First-principles data

Calculations on AlCrO3 (R-3) with r²SCAN+rVV10 yield an electron density-of-states effective mass of 16.42 m_0, a minimum directional electron effective mass of 3.94 m_0, a heaviest principal electron mass of 8.23 m_0, a splitting between the lowest and next conduction bands at the conduction band minimum of 0.14 eV, a density of states effective mass of holes m_dh of 23.80 m_0 and an effective hole mass m_h* along the direction of smallest mass of 12.65 m_0. With DFT-r2SCAN, we obtain for AgP6I (P-1) an electron density-of-states effective mass of 0.46 m_0, a minimum directional electron effective mass of 0.22 m_0, a heaviest principal electron mass of 1.23 m_0, a splitting between the lowest and next conduction bands at the conduction band minimum of 0.32 eV, a density of states effective mass of holes m_dh of 2.02 m_0 and an effective hole mass m_h* along the direction of smallest mass of 0.23 m_0. Calculations on KMnP (P4/nmm) with r²SCAN+rVV10 yield an electron density-of-states effective mass of 3.71 m_0, a minimum directional electron effective mass of 1.44 m_0, a heaviest principal electron mass of 1.60 m_0, a splitting between the lowest and next conduction bands at the conduction band minimum of 0.00 eV, a density of states effective mass of holes m_dh of 2.84 m_0 and an effective hole mass m_h* along the direction of smallest mass of 0.51 m_0. Calculations on Na5BiO5 (C2/m) with DFT-r2SCAN yield an electron density-of-states effective mass of 0.43 m_0, a minimum directional electron effective mass of 0.37 m_0, a heaviest principal electron mass of 0.50 m_0, a splitting between the lowest and next conduction bands at the conduction band minimum of 2.89 eV, a density of states effective mass of holes m_dh of 16.40 m_0 and an effective hole mass m_h* along the direction of smallest mass of 3.25 m_0. Calculations on α-tellurium monoiodide with r²SCAN+rVV10 yield an electron density-of-states effective mass of 0.30 m_0, a minimum directional electron effective mass of 0.24 m_0, a heaviest principal electron mass of 0.53 m_0, a splitting between the lowest and next conduction bands at the conduction band minimum of 0.34 eV, a density of states effective mass of holes m_dh of 3.31 m_0 and an effective hole mass m_h* along the direction of smallest mass of 0.91 m_0. With DFT-r2SCAN, we obtain for SnSiO4 (I4_1/a) an electron density-of-states effective mass of 0.31 m_0, a minimum directional electron effective mass of 0.30 m_0, a heaviest principal electron mass of 0.33 m_0, a splitting between the lowest and next conduction bands at the conduction band minimum of 2.42 eV, a density of states effective mass of holes m_dh of 11.30 m_0 and an effective hole mass m_h* along the direction of smallest mass of 2.55 m_0. With DFT-r2SCAN, we obtain for CsKAsP2 (Fmmm) an electron density-of-states effective mass of 1.658 m_0, a minimum directional electron effective mass of 0.36 m_0, a heaviest principal electron mass of 6.85 m_0, a splitting between the lowest and next conduction bands at the conduction band minimum of 0.78 eV, a density of states effective mass of holes m_dh of 0.743 m_0 and an effective hole mass m_h* along the direction of smallest mass of 0.505 m_0. Calculations on CaY2Te4 (P2/m) with r²SCAN+rVV10 yield an electron density-of-states effective mass of 0.58 m_0, a minimum directional electron effective mass of 0.25 m_0, a heaviest principal electron mass of 2.59 m_0, a splitting between the lowest and next conduction bands at the conduction band minimum of 1.33 eV, a density of states effective mass of holes m_dh of 0.76 m_0 and an effective hole mass m_h* along the direction of smallest mass of 0.43 m_0. Calculations on Li4(OH)2Se (C2/m) with r²SCAN+D4 yield an electron density-of-states effective mass of 0.50 m_0, a minimum energy separation to the next conduction band for states near the CBM of 1.91 eV, a minimum directional electron effective mass of 0.36 m_0, a heaviest principal electron mass of 0.64 m_0, a splitting between the lowest and next conduction bands at the conduction band minimum of 2.12 eV and a density of states effective mass of holes m_dh of 5.07 m_0. With DFT-r2SCAN, we obtain for wolframite-type MgWO4 (P2/c) an electron density-of-states effective mass of 2.77 m_0, a minimum directional electron effective mass of 1.93 m_0, a heaviest principal electron mass of 5.77 m_0, a splitting between the lowest and next conduction bands at the conduction band minimum of 0.57 eV, a density of states effective mass of holes m_dh of 7.27 m_0 and an effective hole mass m_h* along the direction of smallest mass of 2.26 m_0. Calculations on Ba3(BO3)P (P6_3/mmc) with DFT-r2SCAN yield an electron density-of-states effective mass of 1.76 m_0, a minimum directional electron effective mass of 0.60 m_0, a heaviest principal electron mass of 1.62 m_0, a splitting between the lowest and next conduction bands at the conduction band minimum of 0.00 eV, a density of states effective mass of holes m_dh of 4.06 m_0 and an effective hole mass m_h* along the direction of smallest mass of 0.30 m_0. With r²SCAN+rVV10, we obtain for AgCuI2 (I-42d) an electron density-of-states effective mass of 0.19 m_0, a minimum directional electron effective mass of 0.19 m_0, a heaviest principal electron mass of 0.20 m_0, a splitting between the lowest and next conduction bands at the conduction band minimum of 1.60 eV, a density of states effective mass of holes m_dh of 1.75 m_0 and an effective hole mass m_h* along the direction of smallest mass of 0.92 m_0. Calculations on Ba2NbSbO6 (R3) with DFT-r2SCAN yield an electron density-of-states effective mass of 1.25 m_0, a minimum directional electron effective mass of 1.05 m_0, a heaviest principal electron mass of 1.52 m_0, a splitting between the lowest and next conduction bands at the conduction band minimum of 0.38 eV, a density of states effective mass of holes m_dh of 1.34 m_0 and an effective hole mass m_h* along the direction of smallest mass of 0.83 m_0. Calculations on calcium ferrite-type strontium scandate with DFT-r2SCAN yield an electron density-of-states effective mass of 0.99 m_0, a minimum directional electron effective mass of 0.54 m_0, a heaviest principal electron mass of 1.67 m_0, a splitting between the lowest and next conduction bands at the conduction band minimum of 0.59 eV, a density of states effective mass of holes m_dh of 3.78 m_0 and an effective hole mass m_h* along the direction of smallest mass of 2.10 m_0. Calculations on Li4CuCl3 (Pm-3m) with r²SCAN+rVV10 yield an electron density-of-states effective mass of 2.47 m_0, a minimum directional electron effective mass of 0.49 m_0, a heaviest principal electron mass of 0.49 m_0, a splitting between the lowest and next conduction bands at the conduction band minimum of 1.44 eV, a density of states effective mass of holes m_dh of 2.24 m_0 and an effective hole mass m_h* along the direction of smallest mass of 0.99 m_0. With DFT-r2SCAN, we obtain for BaTeO3 (barium tellurite) (P2_1/m) an electron density-of-states effective mass of 4.35 m_0, a minimum directional electron effective mass of 1.44 m_0, a heaviest principal electron mass of 10.61 m_0, a splitting between the lowest and next conduction bands at the conduction band minimum of 1.25 eV, a density of states effective mass of holes m_dh of 5.30 m_0 and an effective hole mass m_h* along the direction of smallest mass of 0.64 m_0. With r²SCAN+rVV10, we obtain for In4V2O7 (P-3m1) an electron density-of-states effective mass of 3.58 m_0, a minimum directional electron effective mass of 1.32 m_0, a heaviest principal electron mass of 8.69 m_0, a splitting between the lowest and next conduction bands at the conduction band minimum of 0.00 eV, a density of states effective mass of holes m_dh of 0.25 m_0 and an effective hole mass m_h* along the direction of smallest mass of 0.14 m_0. With DFT-r2SCAN, we obtain for SrMnZnAs2 (P3m1) an electron density-of-states effective mass of 1.63 m_0, a minimum directional electron effective mass of 0.52 m_0, a heaviest principal electron mass of 3.20 m_0, a splitting between the lowest and next conduction bands at the conduction band minimum of 0.25 eV, a density of states effective mass of holes m_dh of 0.57 m_0 and an effective hole mass m_h* along the direction of smallest mass of 0.27 m_0. With r²SCAN+rVV10, we obtain for RbLaCd3Se5 (P3m1) an electron density-of-states effective mass of 0.20 m_0, a minimum directional electron effective mass of 0.16 m_0, a heaviest principal electron mass of 0.38 m_0, a splitting between the lowest and next conduction bands at the conduction band minimum of 0.84 eV, a density of states effective mass of holes m_dh of 1.95 m_0 and an effective hole mass m_h* along the direction of smallest mass of 0.93 m_0. With r²SCAN+rVV10, we obtain for KMnSb (Cmcm) an electron density-of-states effective mass of 2.50 m_0, a minimum directional electron effective mass of 1.13 m_0, a heaviest principal electron mass of 2.29 m_0, a splitting between the lowest and next conduction bands at the conduction band minimum of 0.61 eV, a density of states effective mass of holes m_dh of 2.16 m_0 and an effective hole mass m_h* along the direction of smallest mass of 0.21 m_0. Calculations on NbOI2 (niobium oxide diiodide) (C2) with r²SCAN+rVV10 yield an electron density-of-states effective mass of 2.075 m_0, a minimum directional electron effective mass of 0.47 m_0, a heaviest principal electron mass of 11.633 m_0, a splitting between the lowest and next conduction bands at the conduction band minimum of 0.53 eV, a density of states effective mass of holes m_dh of 4.987 m_0 and an effective hole mass m_h* along the direction of smallest mass of 1.158 m_0. Calculations on Zr2N2ICl (Pmm2) with r²SCAN+rVV10 yield an electron density-of-states effective mass of 1.38 m_0, a minimum directional electron effective mass of 0.33 m_0, a splitting between the lowest and next conduction bands at the conduction band minimum of 1.37 eV, a density of states effective mass of holes m_dh of 3.38 m_0, an effective hole mass m_h* along the direction of smallest mass of 0.19 m_0 and an effective hole mass m_h* along the direction of largest mass of 47.94 m_0. With DFT-r2SCAN, we obtain for NaNbO2 (P6_3/mmc) an electron density-of-states effective mass of 4.48 m_0, a minimum directional electron effective mass of 1.22 m_0, a heaviest principal electron mass of 1.81 m_0, a splitting between the lowest and next conduction bands at the conduction band minimum of 0.33 eV, a density of states effective mass of holes m_dh of 0.76 m_0 and an effective hole mass m_h* along the direction of smallest mass of 0.59 m_0. With r²SCAN+rVV10, we obtain for orthorhombic Sr2Si (Pnma) an electron density-of-states effective mass of 0.34 m_0, a minimum directional electron effective mass of 0.14 m_0, a heaviest principal electron mass of 0.62 m_0, a splitting between the lowest and next conduction bands at the conduction band minimum of 0.83 eV, a density of states effective mass of holes m_dh of 1.60 m_0 and an effective hole mass m_h* along the direction of smallest mass of 0.46 m_0.